First-principles data

| compound | space group | system | method | remark | bulk modulus K [GPa] |
|---|---|---|---|---|---|
| ZrPd7 | Fm-3m, No. 225 | at 3 GPa | r2SCAN | - | 200 |
| TiFe4In | F-43m, No. 216 | - | r2SCAN | doubtful | 122 |